Calculated properties

Calculations on YUPd6 (P4/mmm) with r2SCAN yield an average volume per atom of 17 Å³/atom.